Calculated properties

Task: estimate the r²SCAN+SOC result for the point defect Ti_Zr in cubic zirconium zinc nitride (Zr3Zn3N) (Fd-3m, No. 227) (1 in 12) (remark: doubtful: it includes the strain energy of another functional's geometry).
Answer: ΔE_sub 0.26 eV